SevenNet-0 (machine-learned potential) predicts that CsAgCdTe2 (space group I-4m2) has a K0 of 16 GPa.

DFT (r2SCAN) predicts that V2FeIr9 (space group P4/mmm) (remark: not the ground state) has a K0 of 331 GPa.

PET-MAD-S 1.6+D3(BJ) (machine-learned potential) gives Al4PAsBiSb (space group Pm) a K0 of 60 GPa.

SevenNet-0 (machine-learned potential) gives NaTi2Cl6 (space group P-31m) a K0 of 17 GPa.

DFT (PBEsol) gives Mg5Ag6In (space group Immm) a K0 of 76 GPa.

hybrid DFT (HSE06) gives Ti2MnRh2AuGa2 (space group P-4m2) a K0 of 199 GPa.

MACE-MPA-0 (machine-learned potential) gives Mn4CoGe (space group Cmmm) a K0 of 127 GPa.

DFT (r2SCAN) gives CaLaAuCu (space group F-43m) a K0 of 62 GPa.

rVV10 gives C8O4Se2 (space group Pca21) a K0 of 16 GPa.

MACE-MPA-0 (machine-learned potential) gives CoNi3Mn2 (space group P3m1) a K0 of 173 GPa.

PET-OMat-S (machine-learned potential) gives MgSc2Rh (space group P4/mmm) a K0 of 68 GPa.

DFT (PBEsol) gives Hf3ZrN4 (space group Pm-3m) a K0 of 288 GPa.